Computed values

crystal & symmetry & system & theory & remark & result \\
\hline
Hf2Al8ZnMgN12 & No. 8 & - & DFT (PBEsol) & - & average nearest-neighbor distance around Mg (CN = 4) 2.098 Å; average nearest-neighbor distance around Zn (CN = 4) 2.080 Å \\
FeB & No. 62 & (001) surface plane, 5.9 Å film & DFT (LDA) & - & average nearest-neighbor distance ⟨dNN⟩ 1.872 Å; film thickness t from the outermost nuclear positions 4.834 Å; minimum atomic pair distance r_min 1.669 Å \\
SnGeO4 & P-421m & (100) surface, 9.2 Å film & RPBE & - & ionisation energy 7.84 eV \\
Sn2Ge5C & No. 6 & - & DFT (PBEsol) & - & ρ_calc 5.600 g cm⁻³; average nearest-neighbor distance ⟨dNN⟩ 2.345 Å; cell parameter a 6.890 Å; lattice parameter b 4.018 Å; cell length c 13.12 Å; conventional-cell β 90.13 degrees \\
AlGaNP & No. 8 & (010) surface plane, 8.7 Å film & WC & - & computed lowest direct band-gap energy E_dir 0.828 eV \\
TaMoTe4 & No. 187 & neutral Mo-on-Ta antisite, 24-atom cell, from the pure elements & DFT (PBEsol) & doubtful: it includes the strain energy of another functional's geometry & defect formation enthalpy ΔHf 0.14 eV \\
ThAl2 & P6/mmm & (11-20) surface, 4.4 Å film & BLYP & - & work function 3.62 eV \\
In3P2As & No. 44 & (100) surface plane, 6.3 Å film & DFT (LDA) & - & specific surface energy 0.77 J/m2 \\